Crystal, Symmetry, Functional, Electron band mass [mₑ]
BeCs3F5, I4/mcm, DFT (r2SCAN), 0.47